{"formula": "FeO₂ (iron dioxide)", "sg": "No. 46", "case": "double counting: following, bands: pbesol, kelvin: 600", "xc": "PBEsol+DMFT at 600 K, paramagnetic", "DMFT band gap in the paramagnetic phase [eV]": 0.0, "max. long-lived local moment mz (DMFT, PM phase) [Bohr magnetons]": 3.49, "largest equal-time local moment ⟨m_z²⟩^(1/2) from dynamical mean-field theory (DMFT) [Bohr magnetons]": 3.73}
{"formula": "SnMn₂NdSi", "sg": "No. 107", "xc": "r2SCAN", "V/N [Å³/atom]": 20.4}
{"formula": "IrGa₆MnCo₄Sr₁₂As₆O₁₈", "sg": "No. 21", "xc": "r2SCAN", "formation energy per atom [eV/atom]": -2.06}
{"formula": "scheelite-type yttrium orthovanadate", "experimental value": "YVO4 (I41/amd): optical gap 4.0 eV (approximate absorption edge)", "xc": "r2SCAN", "calculated VBM–CBM gap [eV]": 3.18}
{"formula": "Al₂WAs₄", "sg": "No. 82", "xc": "r²SCAN+rVV10", "formation energy per atom [eV/atom]": 0.09}
{"formula": "RuTi₄Ge", "sg": "No. 156", "xc": "r2SCAN", "magnetization M [μB per atom]": 0.32}
{"formula": "V₄FeNi₃Te₈", "sg": "No. 6", "xc": "r²SCAN+rVV10", "formation energy per atom [eV/atom]": -0.38}
{"formula": "RuCrLaSrO₆", "sg": "No. 4", "xc": "HSE06", "calculated VBM–CBM gap [eV]": 2.02}
{"formula": "Ni₄CoLa", "sg": "No. 191", "case": "double counting: fixed, kelvin: 600", "xc": "PBEsol+DMFT at 600 K with a fixed double counting", "magnetic-ion contribution to the states at the poorer edge of the DMFT gap (0 if there is no gap or a wide band sets it) [%]": 0.00}
{"formula": "Pb2HgF6", "sg": "Cmce", "xc": "HSE06", "calculated min. direct gap [eV]": 4.53}
{"formula": "RhPtInSb", "sg": "Pmn21", "xc": "r²SCAN+rVV10", "formation energy per atom [eV/atom]": -0.51}
{"formula": "Co₃Mn₂MoB₃(001) surface", "sg": "No. 51", "xc": "r2SCAN", "γ_surf [J m-2]": 2.85}
{"formula": "SrMnO₆S", "sg": "No. 11", "xc": "r²SCAN+U", "largest atom-resolved magnetic moment [Bohr magnetons]": 2.50, "μ0M [T]": 0.00, "energy by which FM order is favored over the best competing order [meV per magnetic atom]": -5}
{"formula": "Zn₃Fe₃C", "sg": "No. 57", "xc": "PBEsol", "magnetization M [μB per atom]": 0.63}
{"formula": "YTi4N5", "sg": "R-3m", "xc": "r2SCAN", "V/N [Å³/atom]": 10.4}
{"formula": "BeLi₂Cl₄", "sg": "No. 122", "xc": "r2SCAN", "V/N [Å³/atom]": 19.8}
{"formula": "Zn₂MnAlO₁₀H₆", "sg": "No. 157", "xc": "r2SCAN", "magnetization M [μB per atom]": 0.00}
{"formula": "Fe₄YSi₂", "sg": "No. 58", "xc": "r2SCAN", "magnetization M [μB per atom]": 1.31}
{"formula": "NiNb₃(321) surface", "sg": "No. 223", "case": "spin polarisation off", "xc": "r2SCAN", "γ_surf [J m-2]": 2.52}
{"formula": "LiHg4SbTe3", "sg": "P-43m", "xc": "r²SCAN+rVV10", "V/N [Å³/atom]": 31.6}
{"formula": "MoEr₂O₅", "sg": "No. 83", "xc": "r2SCAN", "calculated density [g/cm^3]": 8.30, "decomposition energy (negative if stable) [meV per atom]": 27}
{"formula": "NbRh₂NaO₆", "sg": "No. 1", "xc": "r2SCAN", "magnetization M [μB per atom]": 0.00}
{"formula": "SrCaSc2O5", "sg": "P21/c", "xc": "r2SCAN", "magnetization M [μB per atom]": 0.00}
{"formula": "Al₇CuRu₁₆Cr₈", "sg": "No. 225", "xc": "r2SCAN", "rigidity modulus [GPa]": 115, "Young's modulus [GPa]": 295}